Simulation summary

Task: estimate the r2SCAN meta-GGA result for a V$_\text{Mg}^{×}$ center in CoGeMg in P4/nmm (Mg-rich).
Answer: unrelaxed formation energy 1.61 eV and change of net moment 0.0 μB

Q: What does r2SCAN meta-GGA give for a V$_\text{P}^{×}$ center in O$_7$P$_2$Si in P6$_3$/m (P-rich)?
A: The unrelaxed formation energy is 15.96 eV and the change of net moment is 1 μB.

Q: What does r2SCAN meta-GGA give for a V$_\text{Ba}^{×}$ center in Ag$_2$Ba in P6/mmm (Ba-rich)?
A: The unrelaxed formation energy is 2.79 eV and the change of net moment is 0.0 μB.

Task: estimate the r2SCAN meta-GGA result for a V$_\text{In}^{×}$ center in Ca$_3$InP$_3$ in Pnma (In-rich).
Answer: unrelaxed formation energy 4.02 eV